amorphous InGaZnO4 (cooled at 3 K/ps), O atom (bonded to 2 In and 2 Zn; 2.96 Å from the defect) at interstitial H (charge +1; as a hydroxyl; nearest metals Zn at 2.4 Å, In at 2.6 Å, In at 2.7 Å, In at 2.8 Å and In at 2.8 Å) / LAK on r2SCAN geometries (remark: such values missed their lab check; a learned potential made the glass) / electric quadrupole coupling constant C_Q of the O-17 nucleus: -2.51 MHz
In-Ga-Zn oxide (amorphous, 1:3:6 metal atomic ratio), O atom (bonded to 4 Zn; 3.29 Å from the defect) at an O vacancy (charge 0; the missing O was bonded to 1 In, 1 Ga and 2 Zn; nearest metals Ga at 1.7 Å, Zn at 1.7 Å, Zn at 1.9 Å, In at 2.8 Å and Ga at 3.5 Å) / LAK on r2SCAN geometries (remark: such values missed their lab check; a learned potential made the glass) / electric quadrupole coupling constant C_Q of the O-17 nucleus: 1.57 MHz
In-Ga-Zn oxide (amorphous, 4:2:3 metal atomic ratio), O atom (bonded to 1 In and 2 Ga; 2.10 Å from the defect) at an O vacancy holding two H (charge +2; as one H on metal and a hydroxyl; the missing O was bonded to 3 In; nearest metals In at 2.1 Å, In at 2.5 Å, Zn at 2.8 Å, In at 2.9 Å and Zn at 3.4 Å) / r²SCAN (remark: such values missed their lab check; a learned potential made the glass) / electric quadrupole coupling constant C_Q of the O-17 nucleus: 4.07 MHz / quadrupolar asymmetry: 0.20
amorphous In2O3, O atom (bonded to 4 In at 2.08 to 2.27 Å), defect-free, quenched sample 3 / r²SCAN (remark: such values missed their lab check; a learned potential made the glass) / electric quadrupole coupling constant C_Q of the O-17 nucleus: -2.16 MHz / quadrupolar asymmetry: 0.51
amorphous In-Zn oxide (In:Zn = 5:1), O atom (bonded to 3 In; 2.91 Å from the defect) at an O vacancy holding one H (charge +1; as H on metal; the missing O was bonded to 4 In; nearest metals In at 2.2 Å, In at 2.3 Å, In at 2.5 Å, In at 2.7 Å and Zn at 2.9 Å) / LAK on r2SCAN geometries (remark: such values missed their lab check; a learned potential made the glass) / electric quadrupole coupling constant C_Q of the O-17 nucleus: 5.62 MHz
In-Ga-Zn oxide (amorphous, 1:2:1 metal atomic ratio), O atom (bonded to 3 In and 1 Ga; 2.78 Å from the defect) at an O vacancy holding two H (charge +2; as one H on metal and a hydroxyl; the missing O was bonded to 2 In, 1 Ga and 1 Zn; nearest metals Zn at 2.0 Å, Ga at 2.1 Å, In at 2.5 Å, In at 2.9 Å and Ga at 3.2 Å) / HSE06 on r2SCAN geometries (remark: such values missed their lab check; a learned potential made the glass) / electric quadrupole coupling constant C_Q of the O-17 nucleus: 2.06 MHz
In-Ga-Zn oxide (amorphous, 3:1:1 metal atomic ratio), O atom (bonded to 3 In; 3.68 Å from the defect) at an O vacancy (charge +2; the missing O was bonded to 2 In and 1 Ga; nearest metals Ga at 1.9 Å, In at 2.2 Å, In at 2.2 Å, In at 3.4 Å and In at 3.8 Å) / r²SCAN (remark: such values missed their lab check; a learned potential made the glass; includes a lasting rearrangement of the glass) / electric quadrupole coupling constant C_Q of the O-17 nucleus: 4.11 MHz / quadrupolar asymmetry: 0.36
In-Ga-Zn oxide (amorphous, 2:1:1 metal atomic ratio), O atom (bonded to 3 In and 1 Zn; 3.15 Å from the defect) at an O vacancy (charge +2; the missing O was bonded to 1 In and 2 Ga; nearest metals In at 2.1 Å, Ga at 2.6 Å, Ga at 2.7 Å, Zn at 3.2 Å and In at 3.3 Å) / HSE06 on r2SCAN geometries (remark: such values missed their lab check; a learned potential made the glass; the sign means little, as η is near 1) / electric quadrupole coupling constant C_Q of the O-17 nucleus: -3.19 MHz
In-Ga-Zn oxide (amorphous, 1:1:2 metal atomic ratio), O atom (bonded to 1 In and 3 Zn; 2.63 Å from the defect) at an O vacancy holding one H (charge +1; as H on metal; the missing O was bonded to 1 In and 2 Zn; nearest metals Zn at 1.8 Å, In at 2.0 Å, Zn at 2.8 Å, Zn at 2.9 Å and Zn at 3.0 Å) / HSE06 on r2SCAN geometries (remark: such values missed their lab check; a learned potential made the glass; the sign means little, as η is near 1) / electric quadrupole coupling constant C_Q of the O-17 nucleus: 1.83 MHz
amorphous In-Ga oxide (In:Ga = 1:1), O atom (bonded to 4 In; 3.28 Å from the defect) at an O vacancy (charge +2; the missing O was bonded to 2 In and 1 Ga; nearest metals Ga at 2.5 Å, In at 2.5 Å, In at 2.6 Å, Ga at 2.7 Å and In at 3.4 Å) / HSE06 on r2SCAN geometries (remark: such values missed their lab check; a learned potential made the glass) / electric quadrupole coupling constant C_Q of the O-17 nucleus: -2.90 MHz
amorphous In-Ga-Zn oxide (In:Ga:Zn = 3:1:2), O atom (bonded to 2 In and 1 Zn; to 2 In and 2 Zn without the defect; 3.55 Å from the defect) at an O vacancy (charge +2; the missing O was bonded to 1 In and 2 Zn; nearest metals Zn at 2.2 Å, In at 2.6 Å, Zn at 2.9 Å, Zn at 3.2 Å and In at 3.2 Å) / LAK on r2SCAN geometries (remark: such values missed their lab check; a learned potential made the glass; the sign means little, as η is near 1) / electric quadrupole coupling constant C_Q of the O-17 nucleus: -2.50 MHz
amorphous GaZnO_x (Ga/Zn = 1/5), O atom (bonded to 4 Zn; 2.73 Å from the defect) at interstitial H (charge +1; as a hydroxyl; nearest metals Zn at 2.4 Å, Zn at 2.6 Å, Zn at 2.6 Å, Zn at 2.6 Å and Zn at 2.7 Å) / r²SCAN (remark: such values missed their lab check; a learned potential made the glass; the sign means little, as η is near 1) / electric quadrupole coupling constant C_Q of the O-17 nucleus: -1.45 MHz / quadrupolar asymmetry: 0.93